DFT results

| compound | case | functional | remark | transition level above valence band of amorphous In2O3 (+5/+4) [eV] |
|---|---|---|---|---|
| O vacancy with 2 neighboring O replaced by 2 N, near the a-HfO2/a-In2O3 interface | d_int = 1.0 Å (in a-HfO2, from interface #1) | HSE06 | one site in one model; one charge is only metastable; involves a charge at which two N have bonded as N2 or its anion; the defect moves or rebonds away from this site; a nearby site is lower; a lower state of another sort isn't counted; includes a wider rearrangement of the stack; an unsure charge correction; its depth differs with its charge; this method missed its lab check | 4.26 |